How well do first-principles methods describe Hf3AlC2 MAX phase?

Lattice constant c. Measurements give 19.66 Å. Calculations give 19.6 Å with r2SCAN meta-GGA.

Lattice constant a. Measurements give 3.28 Å. Calculations give 3.277 Å with r2SCAN meta-GGA.

Density. In the lab it is 10.65 g/cm³ (theoretical density from lattice parameters). Calculations give 10.71 g/cm³ with r²SCAN+rVV10 and 10.65 g/cm³ with r2SCAN meta-GGA.